Computed values

Q: What does r²SCAN give for Cs2 Te1 (Pnma) (no spin)?
A: The V/N is 53 Å^3/atom.